First-principles data

| Crystal | Symmetry | Case | Method | Surface energy [J/m2] |
|---|---|---|---|---|
| Sr₂Ir₃O₈ | C2/m | (111) facet | DFT (r2SCAN) | 0.99 |
| Sc₇In₈AlSe₁₆ | C2/m | (110) facet | DFT (r2SCAN) | 0.33 |